First-principles data

Ag2MnSnS4 (space group I-42m) by HSE06 -> calculated band gap 1.59 eV [measured: Ag2MnSnS4 (monoclinic): band gap = 2.0 eV]
MnCo4Cd2In (space group Pmmm) by r2SCAN -> calculated band gap 0.00 eV